{"formula": "NbSi5C6", "sg": "P3m1, no. 156", "case": "neutral C-site vacancy (site 2 of 6), supercell of 48 atoms", "xc": "DFT (PBE)", "average outward relaxation of the first-neighbor shell around the defect [Å]": 0.066, "maximum host-atom displacement [Å]": 0.099}
{"formula": "AlInO3", "sg": "R3c", "case": "neutral Al vacancy, 40-atom cell", "xc": "DFT (LDA)", "average outward relaxation of the first-neighbor shell around the defect [Å]": 0.162, "maximum host-atom displacement [Å]": 0.304}
{"formula": "InGaPAs", "sg": "P3m1, no. 156", "case": "neutral antisite Ga on the As sublattice, supercell of 36 atoms", "xc": "DFT (PBE)", "average outward relaxation of the first-neighbor shell around the defect [Å]": -0.003, "maximum host-atom displacement [Å]": 0.059}
{"formula": "HfNb2VC4", "sg": "R3m, no. 160", "case": "neutral vanadium-site vacancy, supercell of 32 atoms", "xc": "DFT (PBE)", "average outward relaxation of the first-neighbor shell around the defect [Å]": 0.064, "maximum host-atom displacement [Å]": 0.085}
{"formula": "PbBi2ZrO6", "sg": "R3, no. 146", "case": "neutral antisite Pb on the Bi sublattice (site 2 of 2), supercell of 30 atoms", "xc": "DFT (LDA)", "average outward relaxation of the first-neighbor shell around the defect [Å]": 0.136, "maximum host-atom displacement [Å]": 0.264}
{"formula": "In2Ga3P2As3", "sg": "Cm, no. 8", "case": "neutral antisite As on the Ga sublattice (next to 2 As and 2 P), supercell of 30 atoms", "xc": "DFT (PBEsol)", "average outward relaxation of the first-neighbor shell around the defect [Å]": 0.117, "maximum host-atom displacement [Å]": 0.141}
{"formula": "2H-GaP", "case": "neutral antisite P on the Ga sublattice, supercell of 36 atoms", "xc": "DFT (PBE)", "average outward relaxation of the first-neighbor shell around the defect [Å]": 0.040, "maximum host-atom displacement [Å]": 0.041}
{"formula": "3R-WS2", "sg": "R3m", "case": "neutral S-on-W antisite, 36-atom cell", "xc": "PBE+D3(BJ)", "average outward relaxation of the first-neighbor shell around the defect [Å]": 0.039, "maximum host-atom displacement [Å]": 0.083}
{"formula": "MnFePtNi", "sg": "P4mm, no. 99", "case": "neutral Ni-site vacancy, supercell of 32 atoms", "xc": "DFT (PBEsol)", "average outward relaxation of the first-neighbor shell around the defect [Å]": -0.021, "maximum host-atom displacement [Å]": 0.103}
{"formula": "wurtzite AlAs", "case": "neutral As-site vacancy, supercell of 36 atoms", "xc": "DFT (PBEsol)", "average outward relaxation of the first-neighbor shell around the defect [Å]": -0.282, "maximum host-atom displacement [Å]": 0.450}
{"formula": "BiSb3Se6", "sg": "Cm, no. 8", "case": "neutral Sb-site vacancy (site 2 of 3), supercell of 30 atoms", "xc": "r2SCAN+D3(BJ)", "average outward relaxation of the first-neighbor shell around the defect [Å]": 0.045, "maximum host-atom displacement [Å]": 0.327}
{"formula": "ScAlO3", "sg": "R3c", "case": "neutral Al vacancy, 40-atom cell", "xc": "DFT (PBEsol)", "average outward relaxation of the first-neighbor shell around the defect [Å]": 0.165, "maximum host-atom displacement [Å]": 0.285}
{"formula": "Ga2AlAs3", "sg": "P1, no. 1", "case": "neutral Al-site vacancy (site 1 of 2), supercell of 24 atoms", "xc": "DFT (PBE)", "average outward relaxation of the first-neighbor shell around the defect [Å]": -0.117, "maximum host-atom displacement [Å]": 0.158}
{"formula": "HfSn3S7Se", "sg": "P3m1, no. 156", "case": "neutral S-site vacancy (site 1 of 7), supercell of 36 atoms", "xc": "PBE+D3(BJ)", "average outward relaxation of the first-neighbor shell around the defect [Å]": 0.339, "maximum host-atom displacement [Å]": 0.362}
{"formula": "ScInO3", "sg": "P6_3/mmc, no. 194", "case": "neutral In-site vacancy, supercell of 30 atoms", "xc": "DFT (PBE)", "average outward relaxation of the first-neighbor shell around the defect [Å]": 1.203, "maximum host-atom displacement [Å]": 1.234}
{"formula": "ZrSn3S8", "sg": "R-3m", "case": "neutral S vacancy (next to 3 Sn), 24-atom cell", "xc": "DFT (PBE)", "average outward relaxation of the first-neighbor shell around the defect [Å]": 0.061, "maximum host-atom displacement [Å]": 0.577}
{"formula": "B2 AuZn", "sg": "Pm-3m, no. 221", "case": "neutral Au-site vacancy, supercell of 32 atoms", "xc": "DFT (r2SCAN)", "average outward relaxation of the first-neighbor shell around the defect [Å]": -0.078, "maximum host-atom displacement [Å]": 0.078}
{"formula": "TaC", "sg": "P6_3mc, no. 186", "case": "neutral Ta-site vacancy (site 1 of 2), supercell of 32 atoms", "xc": "DFT (PBEsol)", "average outward relaxation of the first-neighbor shell around the defect [Å]": 0.065, "maximum host-atom displacement [Å]": 0.092}
{"formula": "In3GaN4", "sg": "P-43m, no. 215", "case": "neutral antisite In on the Ga sublattice, supercell of 32 atoms", "xc": "DFT (PBEsol)", "average outward relaxation of the first-neighbor shell around the defect [Å]": 0.170, "maximum host-atom displacement [Å]": 0.170}
{"formula": "CoZnO2", "sg": "P-4m2, no. 115", "case": "neutral antisite Co on the Zn sublattice, supercell of 32 atoms", "xc": "DFT (PBEsol)", "average outward relaxation of the first-neighbor shell around the defect [Å]": -0.028, "maximum host-atom displacement [Å]": 0.077}
{"formula": "CaSrF4", "sg": "R-3m, no. 166", "case": "neutral Ca-site vacancy, supercell of 24 atoms", "xc": "DFT (PBEsol)", "average outward relaxation of the first-neighbor shell around the defect [Å]": 0.186, "maximum host-atom displacement [Å]": 0.200}
{"formula": "Cd5Zn2SSe6", "sg": "R3m, no. 160", "case": "neutral antisite Cd on the Zn sublattice (site 2 of 2), supercell of 42 atoms", "xc": "DFT (r2SCAN)", "average outward relaxation of the first-neighbor shell around the defect [Å]": 0.154, "maximum host-atom displacement [Å]": 0.162}
{"formula": "In2GaN3", "sg": "P3m1, no. 156", "case": "neutral In-site vacancy (site 1 of 4), supercell of 36 atoms", "xc": "DFT (PBEsol)", "average outward relaxation of the first-neighbor shell around the defect [Å]": 0.125, "maximum host-atom displacement [Å]": 0.202}
{"formula": "TaSiC2", "sg": "P6_3mc, no. 186", "case": "neutral C-site vacancy (next to 3 Si and 1 Ta), supercell of 32 atoms", "xc": "DFT (PBEsol)", "average outward relaxation of the first-neighbor shell around the defect [Å]": -0.114, "maximum host-atom displacement [Å]": 0.323}
{"formula": "β-Y2Si2O7", "sg": "C2/m", "case": "neutral Si vacancy, 33-atom cell", "xc": "DFT (PBE)", "average outward relaxation of the first-neighbor shell around the defect [Å]": 0.197, "maximum host-atom displacement [Å]": 0.589}
{"formula": "Zr3Ge3N8", "sg": "R3, no. 146", "case": "neutral N-site vacancy (next to 3 Ge), supercell of 28 atoms", "xc": "DFT (PBE)", "average outward relaxation of the first-neighbor shell around the defect [Å]": 0.067, "maximum host-atom displacement [Å]": 0.122}
{"formula": "Mg2SnSiN4", "sg": "I-4, no. 82", "case": "neutral antisite Si on the Sn sublattice, supercell of 40 atoms", "xc": "DFT (PBE)", "average outward relaxation of the first-neighbor shell around the defect [Å]": -0.277, "maximum host-atom displacement [Å]": 0.284}
{"formula": "MgSn5O6", "sg": "Cm, no. 8", "case": "neutral Sn-site vacancy (site 5 of 5), supercell of 36 atoms", "xc": "PBE+D3(BJ)", "average outward relaxation of the first-neighbor shell around the defect [Å]": 0.192, "maximum host-atom displacement [Å]": 0.307}
{"formula": "Hf2Ge", "sg": "I4/mcm", "case": "neutral Hf vacancy, under -2% of biaxial strain in the (001) plane, 24-atom cell", "xc": "DFT (PBE)", "average outward relaxation of the first-neighbor shell around the defect [Å]": -0.011, "maximum host-atom displacement [Å]": 0.235}
{"formula": "Sn3N4", "sg": "P31c, no. 159", "case": "neutral Sn-site vacancy (site 1 of 2), supercell of 28 atoms", "xc": "DFT (PBEsol)", "average outward relaxation of the first-neighbor shell around the defect [Å]": 0.099, "maximum host-atom displacement [Å]": 0.541}
{"formula": "GeC7", "sg": "P-43m, no. 215", "case": "neutral antisite Ge on the C sublattice (next to 3 C and 1 Ge), supercell of 64 atoms", "xc": "DFT (r2SCAN)", "average outward relaxation of the first-neighbor shell around the defect [Å]": 0.237, "maximum host-atom displacement [Å]": 0.251}
{"formula": "Ba2ZrTiO6", "sg": "Fm-3m, no. 225", "case": "neutral Ti-site vacancy, supercell of 40 atoms", "xc": "DFT (r2SCAN)", "average outward relaxation of the first-neighbor shell around the defect [Å]": 0.126, "maximum host-atom displacement [Å]": 0.126}